First-principles data

| Compound | Symmetry | System | Functional | Remark | Result |
|---|---|---|---|---|---|
| Mo1 O3 Sm1 | Pnma | temperature: 300 | r2SCAN+U | - | four-phonon scattering fraction for heat-carrying modes at room temperature from the Boltzmann transport equation with r2SCAN+U 15.0 %; MFP above which phonons contribute half of κ_L at room temperature from the Boltzmann transport equation with r²SCAN+U 32.3 nm |
| Bi1 Se2 Sn1 | R-3m | - | r2SCAN+rVV10 | - | plasma frequency for light polarized along a 6.77 eV; plasma energy along the b direction 6.77 eV; ω_p,c 4.51 eV; free-carrier plasma frequency along the direction where it is highest 6.77 eV |
| Bi1 Mn2 Te1 | P4/nmm | - | r²SCAN | - | formation energy -0.17 eV per atom |
| Ni2BeSi | Fm-3m | - | r²SCAN | - | B_0 218 GPa |
| B2 Hf1 O6 Sr1 | R-3 | - | r²SCAN | - | shear modulus 51 GPa; Young's modulus of elasticity 132 GPa |
| LiGe3N4 | Pca21 | - | r2SCAN+rVV10 | - | V/N 11.7 A^3/atom |
| As3 Ga2 Ge1 In2 P1 Si1 | Cm | - | HSE | - | computed VBM–CBM gap 1.08 eV |
| Na6Li16CaP8 | Fm-3m | - | r2SCAN+rVV10 | - | computed VBM–CBM gap 1.90 eV |
| chalcopyrite InGaP2 | I-42d | (103) surface | r2SCAN+rVV10 | - | surface energy γ 1.10 J/m2 |
| Pt2 Re1 | P-3m1 | - | LDA | - | shear modulus 125 GPa; Young's modulus of elasticity 333 GPa |
| Zn6As2Se3 | I-4m2 | - | r2SCAN+rVV10 | - | computed VBM–CBM gap 0.60 eV |
| B6 Hf1 Ti2 | P6/mmm | - | r²SCAN | - | density 6.97 g/cm3; signed distance to the hull of all other phases (positive above) 11 meV per atom; crystal binding energy relative to isolated atoms 6.96 eV per atom; total DOS at the Fermi energy 0.12 per eV per atom |
| Ag4 Ba1 Cd1 | P6/mmm | - | GGA-PBEsol | - | B_0 55 GPa |
| ordered Ga0.5Al0.5F3 | R-3 | - | r²SCAN | - | V/N 11.1 A^3/atom |
| Pd1 Pt2 S3 | Pmmm | - | r²SCAN | - | formation energy -0.52 eV per atom |
| Cl5 Ga3 O1 | P-1 | (1-11) face | r²SCAN | - | surface energy γ 0.05 J/m2 |
| N8 Si4 V1 W1 | Pmma | - | r²SCAN | - | density 5.28 g/cm3; signed distance to the hull of all other phases (positive above) 55 meV per atom; crystal binding energy relative to isolated atoms 6.09 eV per atom |
| delafossite copper indium oxide | R-3m | carriers: electrons | PBEsol, with HSE06's band energies | - | μ_n from full matrix elements, maximum over axes 200 cm2/V·s; basal-plane electron mobility (tetragonal, trigonal or hexagonal crystal) 200 cm2/V·s; electron mobility along the c axis 190 cm2/V·s; weighted electron mobility μ(m*_DOS/m_e)^(3/2) 61 cm2/V·s; electron transport lifetime τ_tr 52 fs; abs(S) at n_e = 10¹⁸ cm⁻³ (same model) 340 μV/K |
| Ca7 O12 Pd3 | C2 | - | Meep, on r2SCAN with the gap of HSE06 | - | extinction ratio of the wire grid at 193 nm 43.1 dB; TM transmittance of the wire-grid polarizer at 193 nm 27 % |
| Hg2 I2 Mg2 Te3 | P-3m1 | - | r2SCAN+rVV10 | - | B_0 24 GPa |
| Mg6 Nb1 O8 | Cmme | - | r²SCAN | - | B_0 164 GPa |
| Hg1 Pd1 | P63/mmc | (10-12) face | r²SCAN | - | surface energy γ 0.84 J/m2 |
| Mg1 O4 Ta2 | Pnnm | - | r²SCAN | with spin-orbit coupling | signed distance to the hull of all other phases (positive above) 53 meV per atom |
| La2TaVO8 | Cm | - | r²SCAN | - | r2SCAN-calculated ε_inf 5.42 |